Computed values

We ran r2SCAN meta-GGA on the point defect Ir<sub>Ga</sub> in zinc-blende GaAs in F-43m, No. 216 (charge state +1, 1 unpaired electron) (remark: rough, as its electronic state depends on the k-points) and found that its distance between Ir and its 3 nearest As neighbours is 2.38 angstrom, its Ir–As bond-stretching stiffness for each of the 3 As atoms closest to Ir is 9.5 eV/Å², its distance between Ir and its 4th closest As neighbour is 2.40 angstrom and its k<sub>stretch</sub>(Ir–As) for the 4th nearest As is 8.2 eV/Å².